Calculated properties

Crystal  Symmetry  Case  Functional  Remark  Result
CuAu-type InGaAs2  -  (C_As + H_i) complex, In and Ga in alternate (001) planes (the real alloy is mostly random), charge 0, Cs symmetry, atom: the defect's C, with 1 H, 1 Ga and 2 In as neighbours  r²SCAN  the structure may be metastable in r2SCAN  largest eigenvalue of the on-site force-constant matrix (all other atoms held fixed) 32.7 eV/Å²; on-site IFC (intermediate axis, other atoms fixed) 15.4 eV/Å²; smallest eigenvalue of the on-site force-constant matrix with all other atoms held fixed 13.5 eV/Å²
H2 adsorbed on Ru(0001) precovered with 11.8 F per nm²  -  1.02 nm² cell  optB88-vdW//rev-vdW-DF2  a rough estimate, and no saddle  penetration energy of the molecule through the preadsorbed layer vs. gas phase 0.25 eV
ALD surface step Rh(CH2CHCH2)(CO)2* + O* → Rh(CO)2* + CH2CH(CH2)O* on Rh(211) with 7.5 nm⁻² of preadsorbed O  -  1.07 nm² cell  harmonic transition-state theory on RPBE//rev-vdW-DF2  the layer rearranges into a higher form than its reference, and a lower one may exist; the barrier may be too low, as DFT didn't follow the whole path; DFT didn't follow the whole path; may be too fast, as any rise to the separated fragments isn't counted  log10 k_fwd (s⁻¹ per site, unit coverages) at 200 °C -7.4; log10 k_fwd (s⁻¹ per site, unit coverages) at 300 °C -4.0; log10 k_fwd (s⁻¹ per site, unit coverages) at 400 °C -1.6
diamond (carbon)  -  Rh_C center, charge 0, spin 1/2, about C3v symmetry, nucleus: Rh with 12 C at 1.83 to 2.57 Å, part of the defect, 1.83 Å from the atom with the most spin  PBEsol on HSE06 geometries  transition-metal guests' couplings missed their lab check; the orbital term is left out, and may be large  isotropic hyperfine constant a_iso of rhodium-103 -14.1 MHz; anisotropic ¹⁰³Rh hyperfine constant b (A∥ = a + 2b) -33.0 MHz
MoSi2 (moly disilicide)  I4/mmm  vacancy-mediated migration of cadmium, on Si's site, paired with a vacancy of Si  RPBE on r2SCAN geometries  the same calculation in r2SCAN missed its lab check; may not be converged with the cell's size  activation energy of diffusion at a fixed vacancy concentration 0.78 eV
Si(100)-(2×1):H with H–Si–Si–H dimers  -  surface Si atom (bonded to 3 Si, and to V of the adsorbate; 0.1 Å above the adsorbate-free surface's top heavy atom) beside the adsorbed product of the step Si-H* + V(NMe2)4 → Si-V(NMe2)3* + HNMe2, coverage 0.85 per nm²  r2SCAN on r2SCAN+rVV10 geometries  the product may have lower forms  Bader atomic charge q(Si) in the electronic ground state -0.06 e; Si Bader charge (core-hole state, incl. hole charge) -1.32 e
bare Si0.5Ge0.5(100), with buckled dimers (p(2×2))  -  surface Si atom (bonded to 2 Si and Ge, and to O of the adsorbate; 0.6 Å below the adsorbate-free surface's top heavy atom) beside intact adsorbed acetylacetone (enol), coverage 0.82 per nm²  PBEsol ΔSCF on r2SCAN+rVV10 geometries  one random arrangement of the alloy  Si 2p3/2 core ionization energy (relative to the vacuum level of the surface with no adsorbate, calibrated using one experimental peak) 104.87 eV; Si 2p3/2 CLS relative to the substrate component 0.58 eV
β-gallia  -  (Zn_Ga + V_O) complex, charge 0, spin 1/2, on the O site with 3 Ga at a mean 1.91 Å and the Ga site with 6 O at a mean 2.00 Å, about C1 symmetry, nucleus: Zn with 5 O at 1.96 to 2.16 Å, part of the defect, 3.38 Å from the atom with the most spin  HSE  this charge is never the stable one; the isotropic part lacks core polarization  ⁶⁷Zn principal hyperfine coupling constant (smallest in magnitude) 8.32 MHz; middle ⁶⁷Zn A-tensor principal value (ordered by magnitude) 8.73 MHz; principal component of A(⁶⁷Zn) with the largest absolute value 14.7 MHz
zinc-blende carborundum  -  (N_C + V_Si) complex, 3C polytype, charge -1, spin 1, about C3v symmetry, nucleus: Si with 4 C at 1.87 to 1.89 Å, 4.64 Å from the atom with the most spin, mean of 3 alike  HSE  the isotropic part lacks core polarization  ²⁹Si a_iso -1.38 MHz; anisotropic HF interaction constant b for ²⁹Si (defined by A∥ = a + 2b) -0.34 MHz
clean monoclinic HfO2(-111) slab  -  C atom (bonded to O and W; one of 5 alike) of intact adsorbed W(CO)6, coverage 0.76 per nm²  PBEsol ΔSCF on r2SCAN+rVV10 geometries  its lab check passed, but had no case like this  C 1s core ionization energy (relative to the vacuum level of the surface with no adsorbate, calibrated using one experimental peak) 292.13 eV
SiC (polytype 4H, P63mc) with 3.8×10²⁰ cm⁻³ of In impurities at 0.781% occupancy of the C sublattice  -  periodic array of neutral dopants, site beside 4 Si (hexagonal), at the undoped r2SCAN lattice, site symmetry 3m, no spin-orbit coupling  LAK on r2SCAN geometries  not checked against measurements; another form is close in energy, and other methods may prefer it  scattering potential of the dopant for valence band holes (product of cell volume and r.m.s. matrix element, wave vector change 0.31 Å⁻¹, 0.06 eV from the band edge) 76 eV Å³
gas-phase dissociative ionization e⁻ + ScCl2(OSiMe3) → ScCl(OSiMe3)⁺ (rearranged) + Cl + 2 e⁻  -  -  B2GP-PLYP-D3(BJ)//ωB97X-D3(BJ)  not checked against measurements  thermodynamic threshold (T = 0 K) 11.34 eV
tetragonal (P42/nmc) Hf0.25Zr0.75O2 with Ti on 3.12% of the cation sites  -  stress-free, one quasi-random Zr24Hf7TiO64 cell  r2SCAN+rVV10  this method missed its lab check  orientationally averaged static dielectric constant, clamped cell 52.3; lowest eigenvalue of the clamped static dielectric tensor 18.3; middle principal static relative permittivity at fixed strain 68.8; largest principal static ε_r at constant strain 69.8
amorphous In-Zn mixed oxide with a molar In-to-Zn ratio of 1:1  -  O atom (bonded to 3 In and 1 Zn; 3.41 Å from the defect) at interstitial H (charge -1; as H on metal; nearest metals Zn at 1.6 Å, In at 2.0 Å, Zn at 2.4 Å, Zn at 2.7 Å and Zn at 3.1 Å)  LAK on r2SCAN geometries  such values missed their lab check; a learned potential made the glass; usually not the lowest form at this charge; includes a lasting rearrangement of the glass; the sign means little, as η is near 1  C_Q (e²qQ/h) of ¹⁷O -1.13 MHz
amorphous SiO2 (4.1 F nm⁻²)  -  ligand transfer F* + Ga(NMe2)3 → NMe2* + GaF(NMe2)2, which hands NMe2 to a top Si atom (originally bonded to 3 O and 1 F), 1.45 nm² cell  ωB97M-V//r2SCAN+rVV10  r2SCAN+rVV10 missed its lab check on barriers; a lower path may exist; one patch of a glass that a learned potential made; other bonds change too; the saddle may be that of another motion; the surface is metastable, as it has a lower form  effective barrier including desorption, defined as the largest rise from any state to a later state 1.27 eV
vacuum-separated Hf0.5Zr0.5O2 (011) slab containing 8 cation planes and constructed from the non-centrosymmetric orthorhombic structure (space group Pca2_1)  -  polar axis c, Hf and Zr in alternate planes, at -1.5% biaxial strain, bare  r2SCAN+rVV10  not checked against measurements; it may have no barrier to the lower form; only metastable  effective coordination number in cation layer 1, counted from the positively polarized surface 5.4; effective coordination number in cation layer 2, counted from the positively polarized surface 6.7; effective coordination number in cation layer 3, counted from the positively polarized surface 6.4; effective coordination number in cation layer 4, counted from the positively polarized surface 6.3; effective coordination number in cation layer 5, counted from the positively polarized surface 6.6; effective coordination number in cation layer 6, counted from the positively polarized surface 6.8
ZrO2:Ca (Pca2₁, 6.25% cation-site substitution, 3.12% of O sites vacant for charge balance)  -  (001) film at +2% biaxial strain, one quasi-random Zr30Ca2O62 cell, single domain, axis 1 the long one and 3 along the polarization as counted from fluorite  r2SCAN+rVV10  the polar phase is strongly distorted; functionals disagree widely  e33^clamped-ion 0.42 C/m²; internal-strain part of the piezoelectric stress constant e33 -2.27 C/m²
P-4m2 GaAlAs2 with 6.8×10²⁰ Cd atoms/cm³ occupying 6.25% of the Al positions  -  ordered alloy, periodic array of neutral dopants, at the undoped r2SCAN lattice, no spin-orbit coupling  HSE06 on r2SCAN geometries  not checked against measurements  scattering potential of the dopant for valence band holes (product of cell volume and r.m.s. matrix element, wave vector change 0.55 Å⁻¹, 0.21 eV from the band edge) 4 eV Å³
amorphous In-Ga-Zn oxide (In:Ga:Zn = 1:2:1)  -  O atom (bonded to 2 Ga and 1 Zn; 3.25 Å from the defect) at an O vacancy (charge 0; the missing O was bonded to 2 Ga and 1 Zn; nearest metals Ga at 1.6 Å, Ga at 1.9 Å, Zn at 2.6 Å, Ga at 3.0 Å and Ga at 3.1 Å)  LAK on r2SCAN geometries  such values missed their lab check; a learned potential made the glass  C_Q (e²qQ/h) of ¹⁷O 5.03 MHz
adsorbate-free Ge(001)-(2×1)  -  reaction GeH3SiH3(g) → GeH2SiH3* + H* (dissociative adsorption) at the two atoms of one dimer (bare Ge and bare Ge), 2.56 nm² cell  HSE06-D3(BJ)//r2SCAN+rVV10  r2SCAN+rVV10 missed its lab check on barriers  E_a (relative to the adsorbed state) 0.65 eV; ΔE‡ measured from the infinitely separated reactants -0.13 eV; ΔE‡_rev 1.96 eV; overall energy barrier (largest rise from any state to a later one) 0.65 eV
near-interfacial H_i defect in an a-ZrO2/a-Al2O3 stack  -  4.2 Å into the amorphous ZrO2 from interface 2, bonded to 1 O at charge +1, bonded to 2 Zr at charge -2  HSE  one site in one model; shallow levels aren't counted  equilibrium charge state for E_F = E_VBM of a-ZrO2 1 e; stable charge state at the CBM of amorphous ZrO2 -2 e
SiHMe3 adsorbed on hydroxylated rutile SnO2(110), with 4.7 terminal OH and 4.7 bridging OH per nm²  -  coverage 0.78 per nm², intact  HSE06-D3//r2SCAN+rVV10  not checked against measurements; depends on the slab's thickness; at best metastable, as a reacted form is lower in r2SCAN+rVV10  E_ads (negative for stable adsorption) -0.48 eV
gas-phase dissociative electron attachment e⁻ + Y(OH)(OEt)2 → Y(OEt)2 + OH⁻  -  -  B2GP-PLYP-D3(BJ)//ωB97X-D3(BJ)  not checked against measurements  thermodynamic threshold (T = 0 K) 3.47 eV
amorphous Ga-Zn oxide (Ga:Zn = 1:2)  -  O atom (bonded to 4 Zn at 1.94 to 2.08 Å), defect-free, quenched sample 3  r²SCAN  such values missed their lab check; a learned potential made the glass  C_Q (e²qQ/h) of ¹⁷O 2.48 MHz; EFG asymmetry parameter η 0.75
MgO (magnesia)  -  Os_Mg center, charge -1, spin 1/2, about D4h symmetry, nucleus: Mg with 6 O at 2.08 to 2.13 Å, 2.94 Å from the atom with the most spin, mean of 4 alike  HSE  -  ²⁵Mg quadrupolar coupling constant C_Q -1.10 MHz; EFG asymmetry parameter η 0.07; N↑ − N↓ in the atom's Voronoi cell 0.000 electrons
rhombohedral bismuth triselenide  -  Ta_i center  r2SCAN+rVV10 with HSE06 band edges  a lower state may be missing; spin-orbit coupling matters here, and is left out; less sure for a partly filled d or f shell; an unsure finite-size correction; a charge may not be stable; this method missed its lab check  (5+/4+) CTL above the VBM 0.44 eV; (5+/4+) CTL below the CBM 0.37 eV
cyclo[CCCH2CH2CCCHCH]* + O* → cyclo[CCCH2CHCCCHCH]* + OH* on Ir(100)  -  -  harmonic transition-state theory on rev-vdW-DF2  this method missed its lab check on barriers  log10 k_fwd (s⁻¹ per site, unit coverages) at 200 °C 2.5; log10 k_fwd (s⁻¹ per site, unit coverages) at 300 °C 4.3; log10 k_fwd (s⁻¹ per site, unit coverages) at 400 °C 5.6; lg(k_rev/s⁻¹) at 300 °C, site-normalised, unit coverages 3.5
ZnInGaO4  R3m  Er on Zn's site, ordered model, charge +1, no free-carrier scattering, 1e20 defects/cm³  PBEsol (partly with r2SCAN force constants) + T-matrix and Boltzmann transport  the same calculation in r2SCAN missed its lab check on dopants that give free carriers; the defect's scattering is probably a little low; the real, disordered material conducts heat much less well  mean defect-induced phonon scattering rate at 0.5 THz 0.058 ns⁻¹; mean defect-induced phonon scattering rate at 1 THz 1.4 ns⁻¹; mean defect-induced phonon scattering rate at 1.5 THz 18 ns⁻¹; mean defect-induced phonon scattering rate at 2 THz 89 ns⁻¹
NiF2(110)  -  reaction Ni* + 2 F* + 2 HCOOH(g) → Ni vacancy + Ni(HCOO)2(g) + 2 HF(g) at a top Ni atom (originally bonded to 5 F), 1.20 nm² cell  rev-vdW-DF2//r2SCAN+rVV10  r2SCAN+rVV10 missed its lab check on which materials etch; another spin state is close in energy  overall energy of reaction per atom etched 3.62 eV
reaction Si3H8(a) + Br(a) → SiH3SiH2SiH2(a) + HBr(a) on Si-terminated (112) tetragonal WSi2 precovered to 6.4 Br per nm²  -  1.24 nm² cell  RPBE//rev-vdW-DF2  the surface itself rearranges; the layer rearranges into a higher form than its reference, and a lower one may exist; the layer has a lower arrangement that the search missed; the barrier may be too high, as the path starts above the reactants' lowest state  activation energy relative to the separately adsorbed reactants 2.96 eV
polar orthorhombic (Pca21) ZrO2 with Si on 3.12% of the cation sites and Sn on 3.12% of the cation sites  -  stress-free, one quasi-random Zr30SiSnO64 cell, single domain, axis 1 the long one and 3 along the polarization as counted from fluorite  HSE  not checked against measurements  piezoelectric strain constant d33 -2.7 pm/V; piezoelectric strain constant d31 -8.4 pm/V; piezoelectric strain constant d32 -2.1 pm/V; piezoelectric strain constant d15 -9.5 pm/V; piezoelectric strain constant d24 8.9 pm/V; d33,f of a substrate-clamped film along the c axis -4.96 pm/V
the gas-phase ligand exchange MoBr4 + BCl3 → MoBr3Cl + BBrCl2  -  -  PBE0-D3(BJ)//ωB97X-D3(BJ)  not checked against measurements; one step's saddle wasn't found in DFT  H(TS) − H(separated reactants) at 298 K for triplet step 2 of 2 16.0 kJ mol⁻¹